| Formula | Space group | Theory | Result |
|---|---|---|---|
| Yb2ScTaO6 | P-1 | a fit to the RPA's screening (on r2SCAN's bands) | inverse range of the screening 1.33 Å⁻¹ |
| Cu₂Mo₃O₁₂ | R3̄c | r2SCAN+U | largest atomic moment 1.10 μB; magnetisation 0.16 T; lead of parallel spins over the best other order 2 meV per magnetic atom |